DFT results

At the a learned potential, on a structure that it relaxed and DFT didn't level, cubic AlLu (Pm$\bar{3}$m, cubic) (partner: sapphire(0001), face: (1 1 1)) shows a work of adhesion to sapphire(0001) by a learned potential, on a structure that it relaxed and DFT didn't of 2.91 J/m².